First-principles data

r2SCAN+rVV10 gives a-Ge₃₅Te₃₅Se₃₀ (remark: a learned potential made the glass) a mean Z*_Ge of 2.22 e, a mean Z*_Se of -1.67 e and a mean Z*_Te of -0.78 e.

r2SCAN+rVV10 gives a-Sb₁₉Se₄₇S₃₄ (remark: a learned potential made the glass; this method failed its lab check; its conductivities tend to be low) an Allen-Feldman thermal conductivity at 600 K of 0.141 W m-1 K-1.

r2SCAN with HSE06's shift gives a-Sn₁₂Ge₃₅S₅₃ (remark: a learned potential made the glass) an index of refraction at 1550 nm of 2.950.

r2SCAN+rVV10 gives a-Si₆Sb₂₅Te₆₉ (remark: a learned potential made the glass) a mass density ρm of 5.618 g/cm³, a tensile modulus of 20.529 GPa, an average number of nearest neighbors per atom of 2.603, a bond length averaged over all bonds of 2.830 Å and a per-atom formation energy of 0.016 eV/atom.